Calculated properties

Compound	Space group	System	Functional	Remark	Result
MnCoAl₂	P4/mmm	-	GGA-PBE	-	magnetic moment per atom 0.5 μB per atom
Fe(111)	Fm3̄m	slab thickness = 7.9 Å	LDA	doubtful	electronic DOS in a window of about ±0.2 eV centered on the Fermi energy 2.264 states/eV per atom
In₃SbP₂	I4̄m2	-	GGA-PBE	doubtful	modulus of rigidity (Hill average) 19.92 GPa; VRH-averaged elastic modulus E 52.69 GPa; c11 70.58 GPa; c12 41.35 GPa; c13 38.02 GPa; c33 70.35 GPa
ZrS₂(010)	P2₁/c	slab thickness = 9.5 Å	GGA-PBEsol	-	specific surface energy 1.1 J/m^2
EuAl₃Ga	I4mm	-	GGA-PBE	-	magnetic moment per atom 1.4 μB per atom
ScInAl2N4	Pm	C substituting for N (next to 3 Al and 1 In), 1 in 16	GGA-PBE	-	unit-cell parameter a 5.407 Å; lattice parameter b 3.347 Å; lattice constant c 5.752 Å; avg. dopant–NN distance (4 neighbors) 2.103 Å; change in cell volume per atom 0.943 %
NaLaOSe(112̄0)	R3m	slab thickness = 16.0 Å	GGA-PBE	-	specific surface energy 0.3 J/m^2
ordered WSe₀.₅Te₁.₅	P3m1	bismuth-on-tellurium substitution (site 3 of 3), sublattice concentration 1/12	r²SCAN	-	calculated widest gap in the density of states around EF 0.649 eV; calculated gap between the highest occupied and lowest unoccupied levels 0.000 eV